DFT results

rev-vdW-DF2 predicts that the band of the O-H stretch of weakly hydrogen-bonded OH bonded to Si (one mode per cell) at the reacting site after the step O-H* + GaMe3 → O-GaMe2* + CH4 on OH-terminated α-cristobalite SiO2(101) with 4.9 single Si-OH groups per nm² (1.6 nm² surface cell) (remark: the product may have lower forms) has an average length of the stretching bonds of 0.986 Å.
r2SCAN+rVV10 predicts that the band of the antisymmetric C-H stretch of CH3 bonded to N (the lower in wavenumber of 2 such; 2 modes per cell) at the reacting site after the step SiMe3(NMe2) → SiMe3* + NMe2* on clean Si(100)-p(2×2) with buckled dimers (1.2 nm² surface cell) (remark: the product may have lower forms) has an average length of the stretching bonds of 1.099 Å and a Cartesian interatomic force constant along the bond of 28.0 eV/Å².